Computed values

formula; functional; remark; ΔGr at 1 bar and 400 °C [kJ/mol]
reaction BCl₃(g) + SiH₄(g) → BCl₂SiH₃(g) + HCl(g); ωB97M-V//ωB97X-D3(BJ); not checked against measurements; 78.7